First-principles data

crystal  symmetry  system  method  remark  result
Al(acac)(CH₃)₂ on the Mo(111) surface  -  acac: acetylacetonate  detailed balance with unit sticking on RPBE//rev-vdW-DF2  the same calculation in rev-vdW-DF2 missed its lab check on binding energies  log10 of the thermal desorption rate constant k_des in s⁻¹ at 200 °C 7.8; log10 of the thermal desorption rate constant k_des in s⁻¹ at 300 °C 10.0; log10 of the thermal desorption rate constant k_des in s⁻¹ at 400 °C 11.5
Si(110) surface with all other surface sites capped by H  -  reaction F* + H* → HF(g) (recombinative desorption) at two top atoms that face each other across a trough (Si-F and Si-H), periodic surface cell, 1.25 nm²  RPBE//r²SCAN+rVV10  r2SCAN+rVV10 missed its lab check on barriers; a spin crossing wasn't calculated; no saddle was found  forward activation energy 2.89 eV; overall energy barrier including desorption (largest rise from any state to a later one) 3.03 eV
monoclinic hafnium dioxide  -  Ir(Hf), charge -2, spin 1/2, about C1 symmetry, nucleus: Hf with 7 O at 2.05 to 2.27 Å and 1 Ir at 2.85 Å, 2.85 Å from the atom with the most spin  DD-PBE0 on HSE06 geometries  hardly checked against measurements for such a metal; this charge is never the stable one; the isotropic part lacks core polarization  ¹⁷⁷Hf Fermi contact hyperfine interaction -5.28 MHz; ¹⁷⁷Hf anisotropic hyperfine parameter b (A∥ = a + 2b) -0.43 MHz
α-Al2O3  R-3c  Ca on Al's site next to interstitial H, charge 0, atom: O with 3 Al at 1.79 to 1.91 Å and 1 Ca at 2.07 Å, 2.1 Å from the defect  HSE06 ΔSCF on r²SCAN geometries  such values missed their lab check  change in oxygen 1s binding energy from its perfect-crystal value -0.73 eV
rock salt ZnO with Se on 2.08% of the anion sites  -  stress-free, Zn48O47Se cell  r²SCAN+rVV10  -  average Bader charge of Zn 1.32 e; average Bader charge of O -1.33 e; average Bader charge of Se -0.85 e
low-cristobalite SiO₂(101) (single-silanol coverage: 4.9 nm⁻²)  -  band of the symmetric In-C stretch of CH3 bonded to In (one mode per cell) at the reacting site after the step O-SiMe3* + InMe3 → O-InMe2* + SiMe4 (earlier: SiMe3(NMe2) binds at O-H and loses NMe2 as HNMe2), supercell cross-section 1.6 nm²  DFT-PBEsol  not checked against measurements; another conformer than in r2SCAN+rVV10; the product may have lower forms; less sure, as it couples to atoms that were held  I_IR per cell (E ⊥ surface) 4.7 km/mol
clean rutile GeO₂ (110) surface  -  ordered monolayer of the carboxylic acid C5H10O2 (R-COOH → RCOO* + H*, R = butyl, H* on a surface anion)  r²SCAN+rVV10 on rev-vdW-DF2 geometries  this kind of calculation missed its lab check; sensitive to the slab's thickness; at one density or more, protons moved, so the layer isn't quite the equation's product  energetically most favorable coverage on a per-molecule basis (out of 2.8, 3.74 and 4.2) 2.80 molecules/nm²
amorphous In-Ga-O with In:Ga = 1:2  -  O atom (bonded to 1 In and 2 Ga; 3.06 Å from the defect) at interstitial H (charge +1; as a hydroxyl; nearest metals Ga at 2.4 Å, Ga at 2.5 Å, In at 2.6 Å, Ga at 2.9 Å and In at 3.3 Å)  HSE06 on r²SCAN geometries  such values missed their lab check; a learned potential made the glass; includes a lasting rearrangement of the glass  ¹⁷O quadrupolar coupling constant C_Q 4.49 MHz
polar Pca2_1 Hf₀.₅Zr₀.₅O₂(001) slab between the Ti faces of two TiN(111) electrodes shorted together  -  N = 8 cation planes, ordered alloy, strained rock-salt TiN fitted to the film, atomically sharp single-domain model, polarization referenced to cubic fluorite, Al replacing the electrode metal in the plane touching the top interface, polarization directed toward the top interface  spin-polarized r²SCAN+rVV10 on geometries relaxed without spin  the same calculation in HSE06 missed its lab check; electrons in the film probably pin an interface's barrier; the film became distorted at an interface  electron Schottky barrier height with polarization pointing away from the interface 0.94 eV; conduction-band offset from the electrode Fermi level (P toward the interface) 0.28 eV; hole SBH at the interface on the tail side of the polarization vector 3.66 eV; p-type SBH (polarization into the interface) 4.32 eV
bilayer of GaSe-type Ga2SeTe (Se-Ga-Ga-Te from the bottom) on SnSe2 in AbC CaaC stacking  -  stacking listed bottom to top, anions in uppercase, layers strained to a common in-plane lattice constant  optB86b-vdW  not checked against measurements; rough, as the gap is nearly or fully closed  out-of-plane potential difference (top minus bottom, in vacuum) 497.1 mV
ordered Mg₀.₇₅Cd₀.₂₅Te  No. 215  Sn(Te), alloy with an ordered atomic arrangement  G0W0@r²SCAN + r²SCAN+rVV10 relaxation energies  spin-orbit coupling matters here, and is left out; an unsure finite-size correction; the host's gap may be too narrow; not converged with the cell's size; not checked against measurements  (4+/2+) thermodynamic transition level above the valence band edge 0.63 eV
amorphous In-Ga-Zn oxide (In:Ga:Zn = 5:1:3)  -  O atom (bonded to 2 In and 2 Zn; 3.54 Å from the defect) at an O vacancy with one H 2.5 Å away (charge -1; as H on metal; the missing O was bonded to 2 In, 1 Ga and 1 Zn; the metals nearest to the vacant site are In at 1.8 Å, In at 1.9 Å, In at 2.7 Å, In at 3.3 Å and Ga at 3.6 Å)  LAK on r²SCAN geometries  such values missed their lab check; a learned potential made the glass; it may ionize in a larger cell; metals trap two of the electrons, and in HSE06 such forms are almost never as stable as charge +1  ¹⁷O quadrupolar coupling constant C_Q -2.12 MHz
SiHCl₃ adsorbed on Si-terminated IrSi(011) (axes b < a < c) precovered with 5.1 F per nm²  -  cell cross-section 1.57 nm^2  r²SCAN+rVV10//rev-vdW-DF2  the same calculation in rev-vdW-DF2 missed its lab check on clean surfaces  E_ad (negative = bound) -0.59 eV; shift in adsorption energy vs. the clean surface (positive if weaker) -0.04 eV
MgO  Fm-3m  Sc on Mg's site next to Sc on Mg's site, charge 0, spin 1, about D2h symmetry, nucleus: Sc with 6 O at 2.17 to 2.25 Å, part of the defect and with the most spin, mean of 2 alike  PBEsol on HSE06 geometries  -  spin density integrated over the atom's Voronoi cell 0.717 electrons
Ir(111) slab with a p(2×2) array of O adatoms in threefold fcc positions (¼ monolayer)  -  C atom (bonded to 3 H and C; one of 2 alike) of intact adsorbed SiH3(NEt2), coverage 0.98 × 10¹⁴ cm⁻²  r²SCAN on r²SCAN+rVV10 geometries  at best metastable, as a reacted form is lower  Bader charge on C in the ground state 0.05 e; Bader charge of C with the core hole (hole charge included) -1.10 e; gain in QTAIM electron population of the adsorbate due to the core hole (exaggerates the charge transfer) 0.37; peak-to-peak variation of the initial-state carbon 1s shift among like atoms 0.32 eV
zinc(II) oxide  -  Cu(Zn)-N(O) associate, charge -1, spin 1/2, about C3v symmetry, nucleus: Cu with 1 N at 1.87 Å and 3 O at 2.04 Å, part of the defect and with the most spin  PBEsol on HSE06 geometries  transition-metal guests' couplings missed their lab check; the orbital term is left out, and may be large  dipolar ⁶³Cu hyperfine coupling A_dip (A∥ = A_iso + 2A_dip) 201 MHz
Nb  Im-3m  Bi on Nb's site at the 1/2⟨111⟩ edge dislocation, Burgers vector 1/2⟨111⟩, line along ⟨112⟩, glide plane (110), one defect per 8.0 Å of line  RPBE on PBEsol geometries  the same calculation in r2SCAN missed its lab check in other metals  segregation energy to the dislocation, sign chosen so that positive means attraction 0.34 eV
amorphous In-Ga-O with In:Ga = 2:1  -  In atom (bonded to 5 O; 3.31 Å from the defect) at an O vacancy (charge 0; the missing O was bonded to 2 In and 1 Ga; nearest metals In at 1.6 Å, Ga at 1.7 Å, In at 2.6 Å, In at 3.3 Å and In at 3.6 Å)  LAK on r²SCAN geometries  such values missed their lab check, which had only other elements; a learned potential made the glass  nuclear quadrupole interaction constant C_Q(¹¹⁵In) 145 MHz
Si on Hf's site near the interface of HfO2 on Si(001)  -  interface 1: HfO₂/top Si(001) face, depth into amorphous HfO₂: 3.5 Å, site coordination: 8 O  DFT-HSE06  one site in one model  total spin moment in charge state 0 0.00 μ_B; shortest interatomic distance from the Si atom to a bonded neighbour, O, charge state 0 1.605 Å; q_IAO(Si), charge state 0 1.67 e
bare RuAl(110)  -  ordered monolayer of the alkyne C20H38 (R-C≡CH → RCC* + ½ H2, R = octadecyl), 3.99 molecules per nm², 1 per cell  rev-vdW-DF2  r2SCAN+rVV10's magnetism here may be an artefact  number of gauche defects in the chains 0 per cell; ⟨N_bonds⟩ (molecule–surface) 6 per molecule; average distance from the adsorbate's C to the surface Al atoms it is bonded to 2.04 Å; average distance from the adsorbate's C to the surface Ru atoms it is bonded to 2.17 Å
the reactant complex of the gas-phase protolysis HfF4 + (CH3)2NNH2 → Hf(CH3N(CH3)NH)F3 + HF  -  singlet  ωB97X-D3(BJ)  -  hydrogen–fluorine distance for the bond that the reaction forms 2.65 Å; Mayer bond order of the H–F bond formed in the reaction 0.00
Ta substituting for Ir at the Σ3 (112)[1-10] symmetric tilt grain boundary in CsCl-type IrAl  -  substituting on the most compressed Ir site, one solute atom per 0.88 nm²  DFT-r2SCAN  not checked against measurements  ΔE_seg from a substitutional site in bulk IrAl (negative = attractive) -0.16 eV
gaseous Cr(CO)4(PH3)  -  name: tetracarbonyl(phosphine)chromium  binary-encounter-Bethe (BEB) theory on G0W0 levels//ωB97X-D3(BJ)  not checked against measurements  maximum total electron ionization cross section σ_max 21.7 Å²; electron energy at the peak of the ionisation cross section 86 eV
metallic rhodium  No. 225  (111) cleavage through a layer of substitutional Pd on Rh sites, 4.0 Pd atoms/nm² (1 per 4 primitive surface cells), charge-neutral supercell, cleaved between atomic layers 2.19 Å apart  r²SCAN+rVV10 on r²SCAN geometries  not checked against measurements; r2SCAN probably overstates the clean faces' magnetism  relaxed work of separation W_sep (both surfaces combined) 5.02 J m⁻²